Formula, Symmetry, Method, Remark, Energy of mixing from MgTiO3 and GeTiO3 in the R-3 structure [meV/atom]
MgGeTi2O6, "R3, rhombohedral", SevenNet-0 (machine-learned potential), doubtful: the cell and its end members may not have kept one structure, 103.5